First-principles data

1. Zr4Nb4Ni [C2/m]: r²SCAN average volume per atom 19.4 Å³/atom
2. orthorhombic zinc hydride [Cmce, #64]: rev-vdW-DF2 average volume per atom 9.7 Å³/atom
3. orthorhombic KLiBaMgP2 [Pmma, #51]: r²SCAN average volume per atom 26.0 Å³/atom
4. monoclinic ScPSe4 [P2_1, #4]: HSE average volume per atom 28.8 Å³/atom